Simulation summary

Within rev-vdW-DF2, Zr substituting for one Nb atom at a depth of 1.2 Å in Si-terminated NbSi₂(101̄2) is found to have a vertical offset of Zr above the highest atoms of the clean substrate of -0.97 Å, a Zr displacement from the ideal lattice site of 0.22 Å, a nearest Zr–Si separation of 2.68 Å, a nearest Zr–Nb separation of 3.23 Å, a QTAIM charge of Zr of 1.25 e and a maximal displacement magnitude among host atoms of 0.23 Å.

Zr substituting for one Si atom at a depth of 2.1 Å in Sc-terminated ScSi(010) (axes c < a < b, Zr relaxes off the site) was studied in rev-vdW-DF2 (remark: a host atom moved far off its site), where its vertical offset of Zr above the highest atoms of the clean substrate equals -1.48 Å, its Zr displacement from the ideal lattice site equals 0.88 Å, its nearest Zr–Si separation equals 2.71 Å, its nearest Zr–Sc separation equals 2.80 Å, its QTAIM charge of Zr equals -0.13 e and its maximal displacement magnitude among host atoms equals 1.47 Å.